Calculated properties

When a neutral Mo vacancy defect (Vac_{Mo}) in AlMo2 (space group P-3m1) (periodic cell with 27 atoms) is calculated with HSE06, the electronic density of states near the Fermi level (within about 0.4 eV) is 0.404 states/eV per atom.
We ran rVV10 on Pt replacing Sn (Pt_{Sn}) in romarchite (tin monoxide) (1 out of 16) and found that its electronic density of states near the Fermi level (within about 0.4 eV) is 0.024 states/eV per atom.
When HfTi4N5 (space group I4/mmm) is calculated with LDA, the electronic density of states near the Fermi level (within about 0.4 eV) is 0.422 states/eV per atom.
When a neutral Ag vacancy defect (Vac_{Ag}) (site 3 of 4) in Ag7Al (space group P4/mmm) (periodic cell with 32 atoms) is calculated with LDA (VWN) (remark: doubtful), the electronic density of states near the Fermi level (within about 0.4 eV) is 0.312 states/eV per atom.